Calculated properties

ZrO2:(Sc,V) in the polar Pca2₁ phase, on 9.38% and 9.38% of cation sites respectively (fully relaxed, one Zr26Sc3V3O64 SQS, uniform shift-across (SA) switching path through Pbcm, O passing through the cation planes) was studied in HSE06 on r2SCAN+rVV10 geometries (remark: not checked against measurements), where its barrier height for polarization switching equals 143.9 meV per formula unit.

polar orthorhombic (Pca21) Hf0.75Zr0.25O2 with Sr on 6.25% of the cation sites and compensating vacancies on 3.12% of the O sites (fully relaxed, one Hf23Zr7Sr2O62 SQS, uniform shift-across (SA) switching path through Pbcm, O passing through the cation planes) was studied in LDA (remark: not checked against measurements), where its barrier height for polarization switching equals 134.7 meV per formula unit, its reaction energy of polarization switching, E_final − E_initial, without dopant rearrangement equals -3.3 meV per formula unit and its half the switched polarization along c equals 62.7 μC/cm2.